Ba2GeLi3 (R-3m), using the Ba2Mg3Ge cell parameters by HSE06 => lowest optical phonon at the zone centre (negative if imaginary) -60.66 cm⁻¹
famatinite In0.25Ga0.75As by HSE06 => lowest optical phonon at the zone centre (negative if imaginary) 72.51 cm⁻¹
B3 aluminum antimonide, [110] axis strained by +2%, remaining dimensions unchanged by PBEsol+D3(BJ) => lowest optical phonon at the zone centre (negative if imaginary) 320.1 cm⁻¹
CrIr3 (Pm-3m) by r²SCAN => lowest optical phonon at the zone centre (negative if imaginary) 129.7 cm⁻¹